the reaction TaCl5* → TaCl4* + Cl* on Si-terminated TaSi2(10-12) was studied in r²SCAN+rVV10//rev-vdW-DF2 (remark: this method puts whole depositions too far uphill), where its reaction energy for separately adsorbed reactants and products equals -0.50 eV.

The reaction O-H* + B2H6 → O-B2H5* + H2 on amorphous Al2O3 surface bearing 7.2 OH groups per nm² (cell footprint 1.11 nm²) was studied in optB88-vdW//r²SCAN+rVV10 (remark: not checked against measurements; one patch of a glass that a learned potential made; the slab has a lower form), where its ΔE_rxn (separated reactants → separated products, surface annealed) equals -0.87 eV.